1. LuGaO3 (P6_3cm): DFT (r2SCAN) electron band mass 0.38 m₀
2. Li3Ni2Co2O8 (P-1): r2SCAN+U electron band mass 5.00 m₀
3. Sr2BiGaO5 (Cmc2_1): DFT (r2SCAN) electron band mass 0.76 m₀
4. Sr3SbAs (P2_1/c): r2SCAN+rVV10 electron band mass 0.26 m₀
5. Na2InBS4 (I-4): DFT (r2SCAN) electron band mass 0.38 m₀
6. Na2LiSb (P6_3/mmc): r2SCAN+rVV10 electron band mass 0.20 m₀
7. KC6OF5·2H2O (C2/c): r2SCAN+rVV10 electron band mass 0.75 m₀
8. CuPS3 (P42/mnm): DFT (r2SCAN) electron band mass 3.60 m₀